* 4H-SiC (space group P63mc), Ge on Si's site next to a vacancy of Si, on the quasi-cubic site of Si and the quasi-cubic site of Si, net spin 2 μB at charge -2 and 1 μB at charge -3: HISS (remark: the spin is unsure; the pair isn't bound at some charges) mass-weighted displacement ΔQ between the charge states (-2/-3) 0.78 amu^½ Å, largest displacement of an atom between the charge states (-2/-3) 0.08 Å
* aqueous reaction of water with Si(NHSiH3)3-NH2 (a model cluster for silicon nitride) that breaks the Si–N bond with the help of H2PO4⁻, 3 further explicit waters, etchant at 1 mol/L, associative path: PBE0-D3(BJ)/SMD//B3LYP-D4 (remark: this method missed its lab check; another of the molecules may react from a side branch more easily; ωB97M-V's Si-N barriers are far below those from measured etch rates) Gibbs energy barrier at 25 °C (largest rise from the reactants or any minimum reached first) 37.8 kJ/mol, log10 of the Eyring rate per bond in s⁻¹ (25 °C, 1 mol/L of etchant) 6.2